AM05 gives WMg6 (Fm-3m) a calculated band gap of 0.0 eV. Experimentally, unstrained MoB2 (hexagonal, P6/mmm) has a band gap of 0 eV (metallic, no gap). DFT (PBEsol) predicts that alpha-MoB2 (-1% [1-100] uniaxial strain) has a calculated band gap of 0.0 eV. Experiment gives ZnS (β (cubic)) a band gap of 3.6 eV (direct). PBE0 predicts that 9R-ZnS (R3m) has a calculated band gap of 4.1 eV. DFT (r2SCAN) gives HgCuO (P21/m) (at the lattice parameters of InCuO) (remark: doubtful: the gap is so narrow that the bands may be crossed or inverted) a calculated band gap of 0.0 eV.